Crystal & Space group & System & Theory & Result \\
\hline
C16H22O8 & P-1 & at 2 GPa & rVV10 & lowest optical phonon at the zone centre (negative if imaginary) 63.97 cm⁻¹ \\
CsAgCdSe2 & I-4m2 & - & DFT (PBEsol) & lowest optical phonon at the zone centre (negative if imaginary) 42.39 cm⁻¹; onset of strong absorption (10 per μm) 2.124 eV; reflectance at 589 nm 26.12 %; refractive index at 589 nm 3.016; extinction coefficient at 589 nm 0.448; refractive index at 193 nm 1.610 \\
C7H13Cl2N & P2_12_12_1 & P = 2 GPa & PET-OMAD-S+D3(BJ) (machine-learned potential) & lowest optical phonon at the zone centre (negative if imaginary) 24.02 cm⁻¹ \\
CoCuBi & F-43m & - & DFT (PBEsol) & lowest optical phonon at the zone centre (negative if imaginary) 137.2 cm⁻¹ \\
SrZnYTaO6 & F-43m & - & SevenNet-0 (machine-learned potential) & lowest optical phonon at the zone centre (negative if imaginary) -280.5 cm⁻¹ \\
AgInSn & F-43m & - & PET-OMat-S (machine-learned potential) & lowest optical phonon at the zone centre (negative if imaginary) 41.92 cm⁻¹ \\
ScGaInYN4 & Pm & - & PET-OMat-S (machine-learned potential) & lowest optical phonon at the zone centre (negative if imaginary) 89.95 cm⁻¹ \\
K2AuCuSe2 & C2/m & - & PET-OMAD-S+D3(BJ) (machine-learned potential) & lowest optical phonon at the zone centre (negative if imaginary) 17.80 cm⁻¹ \\